Calculated properties

r2SCAN gives Ti2Fe3Sb2 (space group R3m) a density of 7.89 g/cm³, an energy above competing phases of 101 meV/atom, a cohesive energy of 4.29 eV/atom and a states at Fermi level of 0.20 per eV per atom.
r2SCAN gives BaC4O4 (space group I4/mcm) a density of 3.29 g/cm³, an energy above competing phases of 320 meV/atom and a cohesive energy of 6.14 eV/atom.
r2SCAN gives tetragonal F2 H1 Na2 Rb1 (space group I-4m2) a density of 2.76 g/cm³, an energy above competing phases of 69 meV/atom and a cohesive energy of 3.15 eV/atom.
r2SCAN+rVV10 gives monoclinic P4 Pd1 Pt1 (space group P21/c) a density of 7.55 g/cm³, an energy above competing phases of 23 meV/atom and a cohesive energy of 4.75 eV/atom.